First-principles data

| Formula | Case | Theory | Remark | ΔE_overall per atom removed [eV] |
|---|---|---|---|---|
| amorphous AlOF | reaction Al* + 3 F* + 3 Hhfac(g) → Al vacancy + Al(hfac)3(g) + 3 HF(g) at a top Al atom (originally bonded to 4 F and 2 O), in a rebuilt form of the surface, 1.39 nm² cell | rev-vdW-DF2//r2SCAN+rVV10 | r2SCAN+rVV10 missed its lab check on which materials etch; one site of one small amorphous model | 3.45 |